First-principles data

Q: What does DFT-PBEsol give for Co on the Si sublattice at the Σ3 (112)[1-10] symmetric tilt GB of CaF2-type CoSi$_{2}$ (one antisite atom per 1.04 nm²) (remark: not checked against measurements)?
A: The solute binding energy at the most stable site relative to a substitutional site in bulk CoSi$_{2}$, negative if bound is -0.87 eV.